Calculated properties

Crystal, Space group, Case, Theory, Remark, Result
CoSi2, Fm-3m, Ge on Co's site, RPBE, not checked against measurements, "E_f − E_f,min for Ge sites, Co-rich limit bounded by zero native defect formation energy 1.21 eV; E_f − E_f,min for Ge sites, Si-rich limit bounded by zero native defect formation energy 0.00 eV; formation energy relative to the most stable Ge site, at the midpoint of the chemical potential range 0.54 eV"
nickel monosilicide (NiSi), Pnma, germanium atom occupying a silicon lattice site (GeSi), RPBE, not checked against measurements, "E_f − E_f,min for Ge sites, Ni-rich limit bounded by zero native defect formation energy 0.00 eV; E_f − E_f,min for Ge sites, Si-rich limit bounded by zero native defect formation energy 0.00 eV; formation energy relative to the most stable Ge site, at the midpoint of the chemical potential range 0.00 eV"